Formula	Symmetry	Theory	Density of states N(E) averaged over approximately EF ± 0.2 eV [states/eV per atom]	Average band velocity magnitude at EF [10⁵ m/s]
WMo3	P2/m	DFT (PBEsol)	0.569	7.133